{"compound": "vacuum-separated HfO2 (211) slab containing 5 cation planes and constructed from the antipolar orthorhombic structure (space group Pbca)", "system": "indexed in a 10.0 × 5.2 × 5.0 Å basis, double-sided H2O adsorption, 8 per side per 89 Å² cell", "method": "r²SCAN+rVV10", "remark": "not checked against measurements", "change from the bulk in the spacing between cation layers 1 and 2 (counted from the surface, mean of both faces) [%]": -0.1, "change from the bulk in the spacing between cation layers 2 and 3 (counted from the surface, mean of both faces) [%]": 0.1}
{"compound": "vacuum-separated ZrO2 (101) slab containing 8 cation planes and constructed from the non-centrosymmetric orthorhombic structure (space group Pca2_1)", "system": "ε_biaxial = -3%, bare slab, polar axis ∥ [001], +/− faces defined by as-cut P", "method": "r²SCAN+rVV10", "remark": "this method missed its lab check; the film left that phase as it relaxed, and what it became depends on the search", "change from the bulk in the spacing between cation layers 1 and 2 (counted from the polarization's positive face) [%]": -9.5, "change from the bulk in the spacing between cation layers 2 and 3 (counted from the polarization's positive face) [%]": 6.9, "change from the bulk in the spacing between cation layers 3 and 4 (counted from the polarization's positive face) [%]": 7.2, "change from the bulk in the spacing between cation layers 4 and 5 (counted from the polarization's positive face) [%]": 3.7, "change from the bulk in the spacing between cation layers 5 and 6 (counted from the polarization's positive face) [%]": 7.2, "change from the bulk in the spacing between cation layers 6 and 7 (counted from the polarization's positive face) [%]": 7.0}